Simulation summary

formula & symmetry & theory & remark & result \\
\hline
CrNbO$_4$ & I4$_1$md, #109 & r²SCAN+U & - & spin polarisation of a current along its best direction 0.00 %; largest altermagnetic splitting 0.00 eV; mean altermagnetic splitting 0.000 eV; lead of the best altermagnetic order over the best other -11.5 meV per magnetic atom \\
Mn$_2$O(PO$_4$) & C2/c, #15 & r²SCAN+U & - & spin polarisation of a current along its best direction 0.00 %; largest altermagnetic splitting 0.00 eV; mean altermagnetic splitting 0.000 eV; lead of the best altermagnetic order over the best other -0.2 meV per magnetic atom \\
MoOBr$_2$ & C2/c, #15 & r²SCAN+U+rVV10 & - & spin polarisation of a current along its best direction 0.00 %; largest altermagnetic splitting 0.00 eV; mean altermagnetic splitting 0.000 eV; lead of the best altermagnetic order over the best other -5.8 meV per magnetic atom \\
Sr$_2$N$_2$S & P4$_2$/mmc, #131 & r2SCAN & not an altermagnet & spin polarisation of a current along its best direction 0.00 %; largest altermagnetic splitting 0.00 eV; mean altermagnetic splitting 0.000 eV \\
CaYMnZrO$_6$ & Cc, #9 & r2SCAN & not an altermagnet & spin polarisation of a current along its best direction 0.00 %; largest altermagnetic splitting 0.00 eV; mean altermagnetic splitting 0.000 eV \\
Tb$_2$FeGa$_8$ & P4/mmm, #123 & r2SCAN & - & spin polarisation of a current along its best direction 0.00 %; largest altermagnetic splitting 0.00 eV; mean altermagnetic splitting 0.000 eV \\
CrThS$_3$ & Pnma, #62 & r2SCAN & - & spin polarisation of a current along its best direction 0.00 %; largest altermagnetic splitting 0.00 eV; mean altermagnetic splitting 0.000 eV; lead of the best altermagnetic order over the best other -3.0 meV per magnetic atom \\
CaFe2O4-type BaGd$_2$O$_4$ & - & r2SCAN & not an altermagnet & spin polarisation of a current along its best direction 0.00 %; largest altermagnetic splitting 0.00 eV; mean altermagnetic splitting 0.000 eV \\
CuCrO4 & C2/c & r²SCAN+U & not an altermagnet & spin polarisation of a current along its best direction 0.00 %; largest altermagnetic splitting 0.00 eV; mean altermagnetic splitting 0.000 eV \\
Ti$_{15}$VO$_{24}$ & P1, #1 & r²SCAN+U & not an altermagnet & spin polarisation of a current along its best direction 0.00 %; largest altermagnetic splitting 0.00 eV; mean altermagnetic splitting 0.000 eV \\
Fe$_2$NiGa$_4$ & I4/mmm, #139 & r2SCAN & - & spin polarisation of a current along its best direction 18 %; largest altermagnetic splitting 0.50 eV; mean altermagnetic splitting 0.067 eV; lead of the best altermagnetic order over the best other 164.6 meV per magnetic atom \\
TbFe2SiC & C2/c & r2SCAN & - & spin polarisation of a current along its best direction 34 %; largest altermagnetic splitting 0.43 eV; mean altermagnetic splitting 0.071 eV; lead of the best altermagnetic order over the best other 73.7 meV per magnetic atom \\
Ni2GeO4 & Fd-3m & r²SCAN+U & not an altermagnet & spin polarisation of a current along its best direction 0.00 %; largest altermagnetic splitting 0.00 eV; mean altermagnetic splitting 0.000 eV \\
Fe2TiO5 & Cmcm & r²SCAN+U & not an altermagnet & spin polarisation of a current along its best direction 0.00 %; largest altermagnetic splitting 0.00 eV; mean altermagnetic splitting 0.000 eV \\
Cu2OF2 & C2/c & r²SCAN+U+rVV10 & not an altermagnet & spin polarisation of a current along its best direction 0.00 %; largest altermagnetic splitting 0.00 eV; mean altermagnetic splitting 0.000 eV \\
Nb$_3$Co$_5$B$_2$ & P4/mbm, #127 & r2SCAN & - & spin polarisation of a current along its best direction 0.00 %; largest altermagnetic splitting 0.00 eV; mean altermagnetic splitting 0.000 eV; lead of the best altermagnetic order over the best other -57.1 meV per magnetic atom \\